First-principles data

According to DD-RSH-CAM, Ti on Ga's site in zinc-blende GaP (F-43m) (remark: this method missed its lab check on levels) has a zero-phonon line energy E_ZPL for capture of a hole by the defect with charge -1 of 1.62 eV, a structural relaxation energy after a defect of charge -1 captures a hole of 0.14 eV, an average phonon energy for hole capture in charge state -1 of 33 meV, a lower bound on the Huang–Rhys factor S for hole capture in charge state -1 of 4.1, a classical nonradiative hole-trapping barrier (defect charge -1 before capture) of 4.04 eV and a luminescence band maximum for radiative capture of a hole by the defect with charge -1 of 1.49 eV.
At the DFT-HSE06 level, a Zr substitutional on Mg (Zr(Mg)) in ordered Mg0.125Zn0.875Se (#216) (alloy with ordered site occupancies) shows a zero-phonon line energy E_ZPL for capture of a hole by the defect with charge +1 of 1.43 eV, a structural relaxation energy after a defect of charge +1 captures a hole of 0.29 eV, an average phonon energy for hole capture in charge state +1 of 25 meV, a lower bound on the Huang–Rhys factor S for hole capture in charge state +1 of 11.5, a classical nonradiative hole-trapping barrier (defect charge +1 before capture) of 1.13 eV and a luminescence band maximum for radiative capture of a hole by the defect with charge +1 of 1.14 eV.